Computed values

Crystal  Space group  Case  Method  Remark  Result
BiSrCsBr₆  P312  -1.6% equibiaxial strain in (112̄0)  PBEsol  -  calculated smallest direct gap 3.590 eV
MgCdZn3Se5  R3m  -  PBEsol  doubtful  static dielectric constant ε_0 9.9
Be₄Se₃S  Amm2  -  AFQMC  -  E_coh 4.136 eV atom⁻¹
GaIn₂N₃  P3̄m1  -2% equibiaxial strain in (0001)  PBEsol  -  average volume per atom 11.2 Å³/atom
Y₄CdSe₇  Cm  -  revPBE0  -  calculated energy band gap 2.21 eV
GaInB₂P₄  Amm2  -  HSE06  -  average volume per atom 16.7 Å³/atom
InRhHf₄  P4/mmm  -  PBEsol  without LO-TO splitting  highest Γ-point phonon frequency 168 1/cm
Cu2CdGeSeSTe2  Cm  -  HSEsol  -  calculated smallest direct gap 0.597 eV
Al₂TeSe₄  I4/m  -  LDA  -  average volume per atom 24.6 Å³/atom
hexagonal cadmium sulfide  -  uniaxial strain ε = -0.75% along [11̄00]  HISS+SOC  -  wavenumber of the lowest-lying optical phonon at the Brillouin zone centre (negative if imaginary) 46.85 1/cm
orthorhombic cesium lead bromide  -  uniaxial [100] strain of +2.4%, laterally clamped  HSE06  -  calculated smallest direct gap 3.874 eV
Fe₂LiIO₆  R3  -  HSE06  -  calculated energy band gap 3.12 eV